DFT results

Q: What does PBE+U give for monoclinic Ba2CoO3 (C2/c)?
A: The largest atomic spin magnetic moment is 2.570 Bohr magnetons.

Task: estimate the r2SCAN result for La2Rh2In (P4/mbm).
Answer: D_calc 8.490 g cm⁻³, mean nearest-neighbour distance 2.910 Å, lattice parameter a 7.685 Å, lattice parameter c 3.964 Å and average distance from the In site to its 4 nearest neighbors 2.987 Å

Q: What does PBE+D3(BJ) give for cubic GaAs (Fm-3m) (fixed InAs cell)?
A: The density of states within about 0.2 eV of the Fermi energy is 0.690 states/eV per atom and the mean Fermi velocity ⟨v_F⟩ is 8.437 10⁵ m/s.

Task: estimate the PBEsol result for β′-AuZn (at p = 4 GPa) (remark: without LO-TO splitting).
Answer: maximum zone-center phonon frequency (no LO-TO splitting) 155 cm^-1